Crystal, Symmetry, System, Theory, Result
CoCu5Al4, C2/m, "(010) surface, 5.9 Å film", HSE06, "near-Fermi-level density of states (DOS, window half-width ≈ 0.2 eV) 0.348 states/eV per atom; largest on-site spin moment 1.973 Bohr magnetons"
CoPt2 (10-10), P-62m, 18.9-Å-thick slab, LDA, "near-Fermi-level density of states (DOS, window half-width ≈ 0.2 eV) 1.179 states/eV per atom; degree of spin polarisation around EF -57.17 %; largest on-site spin moment 1.991 Bohr magnetons"